crystal & theory & remark & electronic reaction energy [eV] & reaction free energy with each gas at 1 bar (200 °C) [eV] & reaction free energy with each gas at 1 bar (300 °C) [eV] & reaction free energy with each gas at 1 bar (400 °C) [eV] \\
\hline
reaction MoO2F2(g) + 3/2 N2H4(g) → Mo(s) + 3/2 N2(g) + 2 H2O(g) + 2 HF(g) & RPBE//rev-vdW-DF2 & this method missed its lab check, putting depositions too far uphill & 0.11 & -2.05 & -2.46 & -2.87 \\